Simulation summary

Compound, Symmetry, Case, Theory, Result
SrW₂O₆, "Pbcn, orthorhombic", -, r2SCAN+U, bulk modulus B 124 GPa
alpha-krypton(II) fluoride, -, "element: F, hole: whole", "r2SCAN, with a whole hole", "first inflection point of the F K-edge with a full core hole 682.0 eV; energy of the first absorption maximum at the fluorine K edge in the full-core-hole (FCH) approximation 682.4 eV; absorption cross-section at the first F K-edge peak with a full core hole 0.844 Mb; F K-edge XAS energy at maximum intensity, E_max (FCH) 682.4 eV"